aluminium phosphide, thin (110)-oriented layer, with a thickness of about 10 Å / GGA-PBE / valence band maximum below the vacuum level: 5.7 eV
ordered Na0.5Li0.5LaTi2O6 (I4/mmm) / GGA-PBE (remark: doubtful: it includes the strain energy of another functional's geometry) / ΔEf: -3.0 eV/atom
AlBNP (P-6m2), neutral B vacancy, under +1.5% of biaxial strain in the (0001) plane (on the ordered crystal's own axes), 48-atom cell / PBE+D3(BJ) / mean radial shift ⟨Δr⟩ of the defect's first neighbours (negative if inward): -0.080 Å / largest displacement of a host atom: 0.115 Å
zinc-blende GaAs (F-43m), (110) surface, 12.2 Å film / revPBE+D3 (remark: doubtful: it includes the strain energy of another functional's geometry) / E_surf: 0.8 J/m² [measured: surface energy = 0.86 J/m² (zinc-blende, (110) face)]
C15 YIr2 (Fd-3m), H_i^{0}, 24 atoms per supercell / LAK (remark: doubtful: the average over energy may be far from the value at the Fermi level itself, and can even change the other way) / near-Fermi-level density of states (DOS, window half-width ≈ 0.4 eV): 0.645 states/eV per atom
lithium silver gold nitride (Li7AgAuN3) (R3m) / GGA-PBE (remark: doubtful) / average electronic part of the relative permittivity: 8.283
Hf4CN3 (R-3m), V_N^{0} (site 1 of 2), 32 atoms per supercell / optB88-vdW / near-Fermi-level density of states (DOS, window half-width ≈ 0.4 eV): 0.254 states/eV per atom
BiSbTe3 (R3m), sheet, 2 layers / PBE+D3(BJ) / calculated band gap Eg: 0.4 eV